DFT results

compound  symmetry  method  remark  result
Be3HgZn3Se7  R3m  SevenNet-0 (machine-learned potential)  -  elastic constant C44 23.45 GPa; Poisson's ratio (Hill average) 0.322; longitudinal speed of sound in a polycrystal 4.349 km/s; transverse speed of sound in a polycrystal 2.231 km/s; elastic Debye temperature 266.2 K
Nb2MoIr  Fm-3m  r2SCAN  -  elastic constant C44 97.79 GPa; Poisson's ratio (Hill average) 0.323; longitudinal speed of sound in a polycrystal 5.649 km/s; transverse speed of sound in a polycrystal 2.890 km/s; elastic Debye temperature 379.9 K
TiAl8  I4/mmm  EAM (force field)  -  elastic constant C44 26.19 GPa; Poisson's ratio (Hill average) 0.342; longitudinal speed of sound in a polycrystal 5.697 km/s; transverse speed of sound in a polycrystal 2.792 km/s; elastic Debye temperature 364.2 K
K5PtCuO2  P4/mmm  MACE-MPA-0 (machine-learned potential)  -  elastic constant C44 8.11 GPa; Poisson's ratio (Hill average) 0.256; longitudinal speed of sound in a polycrystal 3.382 km/s; transverse speed of sound in a polycrystal 1.936 km/s; elastic Debye temperature 205.4 K
PtCo3Ni  R3m  PET-OMat-S (machine-learned potential)  -  elastic constant C44 78.91 GPa; Poisson's ratio (Hill average) 0.292; longitudinal speed of sound in a polycrystal 5.348 km/s; transverse speed of sound in a polycrystal 2.897 km/s; elastic Debye temperature 419.2 K
Y3RuTl3Ge2  P-62m  PET-MAD-S 1.6 (machine-learned potential)  -  elastic constant C44 47.55 GPa; Poisson's ratio (Hill average) 0.284; longitudinal speed of sound in a polycrystal 3.758 km/s; transverse speed of sound in a polycrystal 2.064 km/s; elastic Debye temperature 241.0 K
Fe2CoNi  P-6m2  MACE-MPA-0 (machine-learned potential)  -  elastic constant C44 27.96 GPa; Poisson's ratio (Hill average) 0.399; longitudinal speed of sound in a polycrystal 4.758 km/s; transverse speed of sound in a polycrystal 1.949 km/s; elastic Debye temperature 289.7 K
Al4NPAs2  P3m1  PET-OMAD-S (machine-learned potential)  -  elastic constant C44 34.42 GPa; Poisson's ratio (Hill average) 0.352; Vickers hardness (empirical estimate) 4.297 GPa; longitudinal speed of sound in a polycrystal 6.126 km/s; transverse speed of sound in a polycrystal 2.927 km/s; elastic Debye temperature 367.8 K
In3Ga4BAs8  P3m1  PET-OMAD-S (machine-learned potential)  -  elastic constant C44 26.92 GPa; Poisson's ratio (Hill average) 0.289; Vickers hardness (empirical estimate) 4.615 GPa; longitudinal speed of sound in a polycrystal 4.361 km/s; transverse speed of sound in a polycrystal 2.374 km/s; elastic Debye temperature 274.9 K
Nb2Co3Ir  R-3m  PET-OMat-S (machine-learned potential)  -  elastic constant C44 115.0 GPa; Poisson's ratio (Hill average) 0.295; longitudinal speed of sound in a polycrystal 5.758 km/s; transverse speed of sound in a polycrystal 3.104 km/s; elastic Debye temperature 432.4 K
BaCoRhP2  I-4m2  PET-OMat-S (machine-learned potential)  -  elastic constant C44 37.87 GPa; Poisson's ratio (Hill average) 0.311; longitudinal speed of sound in a polycrystal 4.285 km/s; transverse speed of sound in a polycrystal 2.244 km/s; elastic Debye temperature 279.2 K
HfIrCuIn  F-43m  PBEsol  -  elastic constant C44 80.65 GPa; Poisson's ratio (Hill average) 0.387; longitudinal speed of sound in a polycrystal 4.118 km/s; transverse speed of sound in a polycrystal 1.770 km/s; elastic Debye temperature 234.4 K
Mg6S2SeTe3  P3m1  PET-OMat-S (machine-learned potential)  -  elastic constant C44 10.81 GPa; Poisson's ratio (Hill average) 0.344; longitudinal speed of sound in a polycrystal 4.269 km/s; transverse speed of sound in a polycrystal 2.084 km/s; elastic Debye temperature 226.6 K
Mn4SiC2As  P-6m2  PET-OMat-S (machine-learned potential)  not the ground state  elastic constant C44 7.91 GPa; Poisson's ratio (Hill average) 0.414; longitudinal speed of sound in a polycrystal 5.310 km/s; transverse speed of sound in a polycrystal 2.034 km/s; elastic Debye temperature 308.3 K
CsNa2NbO4  I-42m  PET-MAD-S 1.6 (machine-learned potential)  -  elastic constant C44 12.61 GPa; Poisson's ratio (Hill average) 0.320; longitudinal speed of sound in a polycrystal 4.118 km/s; transverse speed of sound in a polycrystal 2.120 km/s; elastic Debye temperature 270.8 K
Mo2Ru3  P3m1  PET-OMAD-S (machine-learned potential)  -  elastic constant C44 12.43 GPa; Poisson's ratio (Hill average) 0.442